First-principles data

Calculations on a Zn atom (bonded to 4 O; 3.82 Å from the defect) at interstitial H (charge -1; as a hydroxyl; nearest metals Zn at 2.6 Å, Zn at 2.7 Å, In at 2.7 Å, In at 2.9 Å and Zn at 3.4 Å) in am-InGaZnO₄ with DFT-r2SCAN (remark: not checked against measurements; a learned potential made the glass; it may ionize in a larger cell; metals trap two of the electrons, and in HSE06 such forms are almost never as stable as charge +1; without the cell's charged background, about 0.2 eV higher per unit of positive charge; with the core hole its sign may differ) yield an initial-state Zn 1s binding energy relative to the average for zinc in the defect-free film of 0.15 eV and a Zn 1s BE shift (initial state only, same atom, defective minus pristine) of -0.16 eV.
With DFT-r2SCAN, we obtain for a Zn atom (bonded to 4 O; 3.93 Å from the defect) at interstitial H (charge +1; as a hydroxyl; nearest metals Zn at 2.4 Å, Zn at 2.6 Å, Zn at 2.6 Å, In at 2.7 Å and In at 2.8 Å) in amorphous In-Zn-O with In:Zn = 1:2 (remark: not checked against measurements; a learned potential made the glass; without the cell's charged background, about 0.2 eV higher per unit of positive charge; with the core hole its sign may differ) an initial-state Zn 1s binding energy relative to the average for zinc in the defect-free film of 0.11 eV and a Zn 1s BE shift (initial state only, same atom, defective minus pristine) of 0.12 eV.
With DFT-r2SCAN, we obtain for a Zn atom (bonded to 4 O; 3.86 Å from the defect) at an O vacancy holding two H (charge 0; as two H on metals; the missing O was bonded to 2 In and 2 Zn; nearest metals Zn at 2.1 Å, Zn at 2.2 Å, In at 2.2 Å, In at 2.5 Å and Zn at 3.5 Å) in amorphous indium gallium zinc oxide with an atomic ratio of In:Ga:Zn = 1:1:2 (remark: not checked against measurements; a learned potential made the glass; with the core hole its sign may differ) an initial-state Zn 1s binding energy relative to the average for zinc in the defect-free film of -0.44 eV and a Zn 1s BE shift (initial state only, same atom, defective minus pristine) of -0.32 eV.
Calculations on a Zn atom (bonded to 5 O; to 4 O without the defect; 3.39 Å from the defect) at interstitial H (charge -1; as a hydroxyl; nearest metals Zn at 2.5 Å, Ga at 2.6 Å, Zn at 2.6 Å, Zn at 2.6 Å and In at 2.7 Å) in amorphous indium gallium zinc oxide with an atomic ratio of In:Ga:Zn = 3:1:2 with DFT-r2SCAN (remark: not checked against measurements; a learned potential made the glass; it may ionize in a larger cell; metals trap two of the electrons, and in HSE06 such forms are almost never as stable as charge +1; includes a lasting rearrangement of the glass; without the cell's charged background, about 0.2 eV higher per unit of positive charge; with the core hole its sign may differ) yield an initial-state Zn 1s binding energy relative to the average for zinc in the defect-free film of 0.02 eV and a Zn 1s BE shift (initial state only, same atom, defective minus pristine) of -0.09 eV.